Calculated properties

With r²SCAN+rVV10, we obtain for KSb [P21/c, #14] a D_calc of 3.56 g/cm3, a formation energy ΔE_cp relative to the most competing phases of -42 meV per atom and a cohesive energy E_c of 2.43 eV per atom. In experiments on it, the density is 3.52 g/cm³ (X-ray).

With r²SCAN+rVV10, we obtain for Cu4OSe [Cmc21, #36] a D_calc of 6.49 g/cm3 and a cohesive energy E_c of 3.90 eV per atom.

With r2SCAN meta-GGA, we obtain for Sc3Fe2 [P4132, #213] a D_calc of 4.43 g/cm3, a formation energy ΔE_cp relative to the most competing phases of 177 meV per atom, a cohesive energy E_c of 4.20 eV per atom and a density of states at the Fermi level of 1.02 per eV per atom.

With r2SCAN meta-GGA, we obtain for BaMnO2 [I-42d, #122] a D_calc of 5.65 g/cm3, a formation energy ΔE_cp relative to the most competing phases of 118 meV per atom and a cohesive energy E_c of 5.05 eV per atom.

With r²SCAN+rVV10, we obtain for Ge2Se5 [I41/acd] a D_calc of 4.25 g/cm3, a formation energy ΔE_cp relative to the most competing phases of 48 meV per atom and a cohesive energy E_c of 3.30 eV per atom.

Calculations on Sr2La2O5 [P21/m, #11] with r2SCAN meta-GGA yield a D_calc of 5.71 g/cm3 and a cohesive energy E_c of 6.16 eV per atom.

With r2SCAN meta-GGA, we obtain for Ni3AlSn [C2/m] a D_calc of 7.98 g/cm3, a formation energy ΔE_cp relative to the most competing phases of 26 meV per atom, a cohesive energy E_c of 4.54 eV per atom and a density of states at the Fermi level of 0.46 per eV per atom.

Calculations on YAl4N5 [P21] with r2SCAN meta-GGA yield a D_calc of 3.81 g/cm3, a formation energy ΔE_cp relative to the most competing phases of 97 meV per atom and a cohesive energy E_c of 5.84 eV per atom.

With r²SCAN+rVV10, we obtain for Ta2O5(CO2) [I4/mcm, #140] a D_calc of 5.77 g/cm3, a formation energy ΔE_cp relative to the most competing phases of 163 meV per atom and a cohesive energy E_c of 6.88 eV per atom.

With r2SCAN meta-GGA, we obtain for NdTb2O5 [R-3m, #166] a D_calc of 7.87 g/cm3, a formation energy ΔE_cp relative to the most competing phases of 161 meV per atom and a density of states at the Fermi level of 0.44 per eV per atom.

With r2SCAN meta-GGA, we obtain for Gd2Mg2O5 [P-1] a D_calc of 6.31 g/cm3, a formation energy ΔE_cp relative to the most competing phases of 111 meV per atom and a cohesive energy E_c of 6.13 eV per atom.

Calculations on Sc2B [P-6m2, #187] with r2SCAN meta-GGA yield a D_calc of 3.24 g/cm3, a formation energy ΔE_cp relative to the most competing phases of 15 meV per atom, a cohesive energy E_c of 5.19 eV per atom and a density of states at the Fermi level of 0.52 per eV per atom.

With r2SCAN meta-GGA, we obtain for LaMn2N2 [P-3m1, #164] a D_calc of 6.75 g/cm3, a formation energy ΔE_cp relative to the most competing phases of 119 meV per atom, a cohesive energy E_c of 4.79 eV per atom and a density of states at the Fermi level of 0.17 per eV per atom.

Calculations on ScSbS3 [C2/m, #12] with r²SCAN+rVV10 yield a D_calc of 3.69 g/cm3, a formation energy ΔE_cp relative to the most competing phases of 36 meV per atom and a cohesive energy E_c of 4.48 eV per atom.

With r2SCAN meta-GGA, we obtain for KTi22N22 [P4/mmm, #123] a D_calc of 4.79 g/cm3, a formation energy ΔE_cp relative to the most competing phases of 63 meV per atom, a cohesive energy E_c of 6.49 eV per atom and a density of states at the Fermi level of 0.40 per eV per atom.

With r2SCAN meta-GGA, we obtain for Co2IrAl4 [P4/mmm, #123] a D_calc of 7.41 g/cm3, a formation energy ΔE_cp relative to the most competing phases of 102 meV per atom, a cohesive energy E_c of 5.00 eV per atom and a density of states at the Fermi level of 0.32 per eV per atom.